LiNbPt2 in P4/mmm, +2% biaxial strain in the (001) plane by SevenNet-0 (machine-learned potential) → energy relative to the unstrained cell 6.691 meV/atom, mean in-plane stress, positive in tension 3.328 GPa
GeHfO3 in Pm-3m by TASK (remark: doubtful) → hole mass (harmonic mean over directions) 1.585 m_e
rhombohedral As2BaO4 in R-3m by MACE-MPA-0+D3(BJ) (machine-learned potential) → volume 17.0 Å³ per atom
hexagonal BrN3O3Ru in P6_3mc, lattice fixed to that of FeN3O3Br by HISS (remark: doubtful) → mean electron mass 9.27 electron masses
rhombohedral BrEu2P in R-3m by GGA-PBEsol → lattice constant a 4.195 Å, lattice constant c 20.90 Å, density 6.489 g/cm³, mean distance to the nearest neighbour 2.924 Å, shortest distance from Br to its first shell of neighbours 3.117 Å, longest distance from Br to its first shell of neighbours 3.117 Å [experiment: a = 4.385, c = 21.9 Å (anti-NaFeO2 type)]
hexagonal Co3Mo2Ni3 in P-6m2 by r2SCAN meta-GGA → energy of formation 0.07 eV per atom
Ca4Sb2S in I-42d, +1% biaxial strain in the (001) plane by HSE06 hybrid DFT → lattice constant a 9.246 Å, lattice constant c 9.479 Å, density 3.573 g/cm³, mean distance to the nearest neighbour 3.001 Å, shortest distance from S to its first shell of neighbours 2.969 Å, longest distance from S to its first shell of neighbours 2.969 Å
YPd2Ge2 in P4/nmm by GGA-PBEsol → bulk modulus 128 GPa
Ru, uniaxial [11-20] strain of -1.5% by r2SCAN meta-GGA → density of states within about 0.2 eV of the Fermi level 0.783 states/eV per atom, mean Fermi velocity 6.731 10⁵ m/s, energy relative to the unstrained cell 5.574 meV/atom, uniaxial stress, positive in tension -8.469 GPa
tetragonal Bi2FeO6Sc in P4/mmm, lattice fixed to that of Bi2FeAlO6 by SCAN → net moment 0.10 μB per atom
orthorhombic SSb4Sc5 in Immm, uniaxial [010] strain of -2.4% by GGA-PBEsol → calculated band gap 0.00 eV
cubic In3N4Y in Pm-3m, lattice fixed to that of ScIn3N4 by GGA-PBEsol → shear modulus (Hill average) 125.9 GPa, Young's modulus (Hill average) 319.0 GPa, elastic constant C11 402.0 GPa, elastic constant C12 141.4 GPa, elastic constant C44 123.0 GPa, Poisson's ratio (Hill average) 0.267
tetragonal As3Cd2CsMg2 in P-4m2 by PET-MAD-S 1.6+D3(BJ) (machine-learned potential) → bulk modulus 32 GPa
trigonal AlB2N8Sc5 in P3m1, under an applied pressure of 3 GPa by r2SCAN meta-GGA → lattice constant a 3.286 Å, density 3.394 g/cm³, mean distance to the nearest neighbour 1.853 Å, mean distance from the Sc site to its 4 nearest neighbours 2.050 Å
triclinic C18H10Cl2O2S2 in P-1 by rVV10 (remark: doubtful) → mean electron mass 5.05 electron masses
VMnPd6 in P4/mmm by OFR2 → net moment 0.61 μB per atom